Crystal	System	Theory	Length of the forming H–F bond [Å]	Mayer bond order of the forming H-F bond
the transition state of the gas-phase protolysis WOF4 + CH3CH2OH → WO(CH3CH2O)F3 + HF	singlet path	ωB97X-D3(BJ)	1.17	0.47